With PBE+U, we obtain for orthorhombic CsVF$_4$ in Pmmn, orthorhombic a volume of 17.7 Å^3/atom.
Calculations on cubic BaZrO3 in Pm-3m (+3% biaxial strain in the (001) plane, other dimensions held) with AM05 yield an energy relative to the unstrained structure of 29.61 meV/atom and a mean biaxial stress (tension positive) of 9.941 GPa.
Calculations on rhombohedral InGaS$_3$ in R32, rhombohedral (+1.6% biaxial strain in the (0001) plane) with DFT (PBEsol) yield a lattice strain perpendicular to the (0001) planes of -1.304 %.
Calculations on tetragonal RhNiAl$_2$ in P4/mmm, tetragonal with DFT (PBE) (remark: without LO-TO splitting) yield a top zone-centre optical mode of 384 cm^-1.
With DFT (PBE), we obtain for an isolated sheet of ScFeCl$_6$ (+2% biaxial strain in its plane) (remark: doubtful) a directional harmonic mean hole mass ⟨1/m$_h$*⟩⁻¹ of 5.249 mₑ.
With PET-OMat-S+D3(BJ) (machine-learned potential), we obtain for monoclinic In$_3$GaAlSb$_5$ in Cm, monoclinic a volume of 32.4 Å^3/atom.
With DFT (PBEsol), we obtain for Zr3Al in Pm-3m an E$_f$ of -0.32 eV per atom.
With PET-OMat-S (machine-learned potential), we obtain for orthorhombic Hf$_2$ZrTaO$_8$ in Amm2, orthorhombic (-1.5% uniaxial strain along [010]) an energy relative to the unstrained structure of 1.704 meV/atom and a longitudinal stress in uniaxial tension (+) or compression (−) of -3.296 GPa.
Calculations on trigonal CoPtNi in P3m1, trigonal with revTPSS yield a DOS within ~0.2 eV of E$_F$ of 1.092 states/eV per atom, a mean Fermi speed of 3.492 10⁵ m/s, a spin polarisation near the Fermi level of -68.74 % and a largest local magnetic moment (spin contribution) of 1.851 μB.
Calculations on monoclinic HfPtSe$_4$ in C2/m, monoclinic (-0.8% biaxial strain in the (100) plane) with rev-vdW-DF2 yield a DOS within ~0.2 eV of E$_F$ of 0.143 states/eV per atom, an energy relative to the unstrained structure of 1.112 meV/atom and a mean biaxial stress (tension positive) of -0.879 GPa.
With HSE06 hybrid DFT, we obtain for monoclinic Zr$_2$HfGeO$_8$ in Cm, monoclinic a calculated minimum direct band gap of 5.540 eV.
Calculations on trigonal Au$_2$In$_6$Sn in P$\bar{3}$m1, trigonal (P-3m1 order with 33% unlike pairs) with DFT (PBEsol) yield a volume of 25.4 Å^3/atom.